Computed values

PET-OMat-S (machine-learned potential) run on Ca2RhIn3 (space group P6_3/mmc, #194) finished: softest optical mode frequency at q = 0 (negative if unstable) = 53.40 1/cm
r²SCAN+SOC run on Nb3Si2 (space group P4/mbm, #127), Re_Si defect, 1/12 substitution finished: DOS near E_F (about ±0.4 eV) = 0.501 states/eV per atom